Computed values

Calculations on the solution reaction H₂O + Ge(OH)₃(OGeF(OH)₂) → GeF(OH)₃ + Ge(OH)₄ (solvent: water) (in pure water, 1 M undissociated molecules, continuum solvation only) with r2SCAN-D4/SMD//B3LYP-D4 (remark: checked against only a few measurements) yield a Gibbs energy of reaction at 25 °C of -8.4 kJ/mol. With PBE0-D3(BJ)/SMD//B3LYP-D4, we obtain for the reaction HF + SiH$_3$(NHSiH$_3$) → SiH$_3$F + SiH$_3$(NH$_2$) in aqueous solution (pure water as a continuum only, non-dissociated solutes at 1 mol/L) (remark: checked against only a few measurements; the continuum hydrates HF too weakly) a Gibbs energy of reaction at 25 °C of -56.7 kJ/mol. Calculations on the aqueous reaction Si(NH2)3(NHSi(NH2)3) + H2O → Si(NH2)4 + Si(OH)(NH2)3 (undissociated molecules at 1 mol/L in pure water, no explicit solvent) with PBE0-D3(BJ)/SMD//B3LYP-D4 (remark: checked against only a few measurements) yield a Gibbs energy of reaction at 25 °C of -40.4 kJ/mol. With ωB97M-V/SMD//B3LYP-D4, we obtain for the reaction HF + GeH$_3$(OH) → H$_2$O + GeH$_3$F in aqueous solution (pure water as a continuum only, non-dissociated solutes at 1 mol/L) (remark: checked against only a few measurements; the continuum hydrates HF too weakly) a Gibbs energy of reaction at 25 °C of -31.8 kJ/mol and an electronic energy of reaction of -41.0 kJ/mol. Calculations on the reaction HF + GaCl$_2$(AsH$_2$)(H$_2$O) → AsH$_3$ + GaFCl$_2$(H$_2$O) in aqueous solution (pure water as a continuum only, non-dissociated solutes at 1 mol/L) with r2SCAN-D4/SMD//B3LYP-D4 (remark: checked against only a few measurements; the continuum hydrates HF too weakly) yield a Gibbs energy of reaction at 25 °C of -34.3 kJ/mol. Calculations on the solution-phase process SiF$_3$(Si(SiH$_3$)$_3$) + H$_2$O → SiF$_3$(OH) + SiH(SiH$_3$)$_3$ (solvent: water) (pure water as a continuum only, non-dissociated solutes at 1 mol/L) with LC-ωPBE-D3(BJ)/SMD//B3LYP-D4 (remark: checked against only a few measurements) yield a Gibbs energy of reaction at 25 °C of -92.0 kJ/mol. Calculations on the reaction HCl + SiF(OH)$_2$(OSiH$_3$) → SiH$_3$(OH) + SiFCl(OH)$_2$ in aqueous solution (pure water as a continuum only, non-dissociated solutes at 1 mol/L) with r2SCAN-D4/SMD//B3LYP-D4 (remark: checked against only a few measurements) yield a Gibbs energy of reaction at 25 °C of 18.5 kJ/mol. With ωB97M-V/C-PCM//B3LYP-D4, we obtain for the aqueous reaction H2O + H15FOSi10 (SMILES O[Si]1(F)[SiH]2[SiH2][SiH]3[SiH2][SiH]([SiH2]2)[SiH2][SiH]1[SiH2]3) → H17FO2Si10 (SMILES O[Si](O)(F)[SiH]1[SiH2][SiH]2[SiH2][SiH2][SiH2][SiH]([SiH2]2)[SiH2]1) (undissociated molecules at 1 mol/L in pure water, no explicit solvent) (remark: checked against only a few measurements) a Gibbs energy of reaction at 25 °C of -79.3 kJ/mol.